Computed values

With r2SCAN meta-GGA, we obtain for La4Pt7 (C222) a ħω_p (intraband, unscreened) of 2.44 eV, a lowest unscreened intraband plasma energy over electric-field directions of 2.12 eV, a position of the lowest plasmon resonance of 11.71 eV, a solar absorptance at zero transmittance of 51 %, a luminous transmittance of a 10 nm thick film of 30 % and a spectral width of the hyperbolic regime of 0.00 eV.
Calculations on La<sub>2</sub>Rh<sub>4</sub>Sn<sub>3</sub> (Cmce) with r2SCAN meta-GGA yield a ħω_p (intraband, unscreened) of 2.50 eV, a lowest unscreened intraband plasma energy over electric-field directions of 2.22 eV, a position of the lowest plasmon resonance of 12.94 eV, a solar absorptance at zero transmittance of 45 %, a luminous transmittance of a 10 nm thick film of 25 % and a spectral width of the hyperbolic regime of 0.00 eV.